First-principles data

formula & symmetry & functional & result \\
\hline
CsI₂Cl & Pnma & r2SCAN+rVV10 & mean atomic volume 40.6 A^3/atom \\
NaSbO₂ & C2/c & hybrid DFT (HSE06) & theoretical E_g (direct) 2.24 eV \\